First-principles data

- AlGa2Ni6 in C2/m: r2SCAN atomic volume 11.4 Å³ per atom
- Co2IrRuSi4 in Pmmm, pressurized to 5 GPa: r2SCAN atomic volume 11.5 Å³ per atom
- Br6HfHg3Se2 in P21/c: r2SCAN atomic volume 30.9 Å³ per atom
- Cu9Pd2Pt in P4/mmm: EAM (force field) atomic volume 12.4 Å³ per atom